Computed values

According to B3LYP-D4/C-PCM, intermediate IM2 in the attack of HF on WO₂(OH)-OWO₂OH (a molecular model of WO₃) leading to W–O cleavage in water (2 further explicit waters, etchant at 1 mol/L, a path on which the metal first binds the new group; at this point: with the bond whole and a new group other than water on the metal) has a W–O distance to the leaving group of 1.968 angstrom, a tungsten–fluorine distance in the new bond of 1.918 angstrom and an entering group–reaction centre–leaving group bond angle of 153 °.
According to B3LYP-D4/C-PCM, the first intermediate of W–O bond scission in WO₂(OH)-OWO₂OH (WO₃ cluster model) by aqueous HF₂⁻ (1 further explicit water, etchant at 1 mol/L, a path on which the metal first binds the new group; at this point: with the bond whole and a new group other than water on the metal) has a W–O distance to the leaving group of 1.938 angstrom, a tungsten–fluorine distance in the new bond of 1.928 angstrom and an entering group–reaction centre–leaving group bond angle of 154 °.